DFT results

compound & system & functional & remark & z(N) − z(top atoms of clean surface) [Å] & N–Si NN distance [Å] & N–Ti NN distance [Å] & minimum separation between this N and the remaining N adatoms [Å] & Bader charge on N [e] \\
\hline
subsurface N interstitial in Si-terminated C49-TiSi₂(021) & axes a < c < b, the most weakly bound atom of an adsorbed layer of 4.9 N atoms/nm² (4 per cell), with the others left on the surface, most stable site 2.37 to 4.73 Å deep & rev-vdW-DF2 & the real surface would probably be partly covered by its own adatoms & -4.26 & 1.85 & 2.01 & 4.81 & -2.19 \\